Calculated properties

crystal  space group  system  functional  remark  result
MoSi2  I4/mmm  randomly located nitrogen interstitial defects (N_i), c = 3.2/100 per lattice site  DFT-PBEsol  -  density of states at the Fermi level 0.11 states/(eV atom)
clean Si(111)-2×2 with adatoms  -  band of the Si-H stretch of SiH bonded to three Si (one mode per cell) at the reacting site after the step GeH4(g) → GeH3* + H* (at an adatom and the nearest rest atom (bare Si and bare Si)), A_cell = 1.5 nm²  r²SCAN+rVV10  the product may have lower forms  mean length of the stretching bonds 1.494 Å; Cartesian force constant between the bond's two atoms (along the bond) 15.9 eV/Å²